We ran DFT-PBEsol on ScAgGa in P-6m2 and found that its heat of formation is -0.49 eV atom⁻¹.